Computed values

1. LiNb(BO3)2 [R-3, no. 148]: r2SCANh (remark: without LO-TO splitting) highest zone-center phonon frequency 1232 cm⁻¹
2. FeAsO4 [Cmmm]: r2SCAN+U (remark: without LO-TO splitting) highest zone-center phonon frequency 793 cm⁻¹
3. AgIr2S4 [C2/m, no. 12]: HSE (remark: without LO-TO splitting) highest zone-center phonon frequency 431 cm⁻¹
4. Bi2Ti3O9 [Cc, no. 9]: r2SCANh (remark: without LO-TO splitting) highest zone-center phonon frequency 947 cm⁻¹